Compound; Space group; System; Functional; Remark; E_vac − E_VBM [eV]
ErLaS3(001); P21/m; La-terminated, with S beneath, from the bulk band edges; hybrid DFT (HSE06); 4f levels left out; 5.04